r2SCAN+rVV10 predicts that the (100) surface of Co3Ni2O8 (space group C2/m) (8.9 Å film) has a total magnetic moment per atom of 0.39 μB per atom.
GGA-PBEsol predicts that the C2 Hf4 N3 Nb1 (010) surface (space group Cm) (4.5 Å thin film) has an E_vac − EF of 2.63 eV.
GGA-PBEsol predicts that the Ag6 Au2 Sb1 (010) surface (space group Immm) (13.0 Å thin film) has an E_vac − EF of 4.26 eV.
AM05 gives Au5 Mg3 Pd1 Zn3 (space group Imm2) (remark: doubtful: it includes the strain energy of another functional's geometry) an alloy formation enthalpy from the I4/mmm parent compounds MgPd2Zn and MgAu2Zn of 1.581 meV per atom.
r²SCAN predicts that the (10-10) surface of Ag5Se (space group P-62m) (13.1 Å film) has an E_vac − EF of 4.99 eV.
HSE gives Pb6 S3 Se1 Te2 (space group C2) a calculated band-gap energy of 0.74 eV.
optB88-vdW gives Nb1 Pt2 (space group Immm) an electronic density of states near the Fermi level (within about 0.4 eV) of 0.570 states/eV per atom.
GGA-PBEsol predicts that Ge substituting for Ga in a sheet of GaSF (1 in 12) has a net spin magnetisation per cell of 1 μB and a largest single-site spin moment (m_max) of 0.165 μB.
MACE-MPA-0 (machine-learned potential) gives the Cd1 Mg2 O4 Zn1 (010) surface (space group Cm) (5.0 Å thin film) an E_surf of 1.03 J m⁻².
In experiments on FeBO3 (R-3c), the ordered moment is 4.7 μB (for Fe, 77 K). GGA-PBEsol predicts that calcite-type iron borate has a largest single-site spin moment (m_max) of 3.805 μB.
GGA-PBEsol predicts that a Cd-for-Zn substitution (CdZn) in Fe1 O3 Zn1 (space group R-3) (1/8 substitution) (remark: doubtful: the cell isn't fully relaxed) has an electronic density of states near the Fermi level (within about 0.4 eV) of 0.519 states/eV per atom, a spin polarisation near the Fermi level of -97.20 %, a net spin magnetisation per cell of 16 μB and a largest single-site spin moment (m_max) of 1.606 μB.
optB88-vdW gives the As3 Bi1 Pd4 (010) surface (space group Imm2) (12.0 Å thin film) an E_vac − EF of 5.12 eV.